DFT-PBEsol run on indium-doped wurtzite Zn0.67Mg0.33O (4.17% of the cation sites) with 2.08% compensating cation vacancies, stress-free, one quasi-random Zn29Mg16In2O48 cell (remark: not checked against measurements) finished: basal-plane static dielectric constant at fixed strain = 8.09, static dielectric tensor component ε33 at fixed strain = 10.57
DFT (LDA) run on wurtzite ZnO with 16.7% Na and 16.7% B on the cation sublattice, stress-free, one quasi-random Zn32Na8B8O48 cell (remark: not checked against measurements) finished: basal-plane static dielectric constant at fixed strain = 9.72, static dielectric tensor component ε33 at fixed strain = 9.93
DFT-PBEsol run on wurtzite GaN with 12.5% Mg and 12.5% Sn on the cation sublattice, stress-free, one quasi-random Ga36Mg6Sn6N48 cell (remark: not checked against measurements) finished: basal-plane static dielectric constant at fixed strain = 10.86, static dielectric tensor component ε33 at fixed strain = 12.29
r2SCAN+rVV10 run on wurtzite ZnO with Y on 4.17% of the cation sites and compensating vacancies on 2.08% of the cation sites, stress-free, one quasi-random Zn45Y2O48 cell (remark: not checked against measurements) finished: basal-plane static dielectric constant at fixed strain = 9.38, static dielectric tensor component ε33 at fixed strain = 10.11
DFT (LDA) run on wurtzite GaN with 8.33% Ca and 4.17% Nb on the cation sublattice, stress-free, one quasi-random Ga42Ca4Nb2N48 cell (remark: not checked against measurements) finished: basal-plane static dielectric constant at fixed strain = 10.62, static dielectric tensor component ε33 at fixed strain = 11.87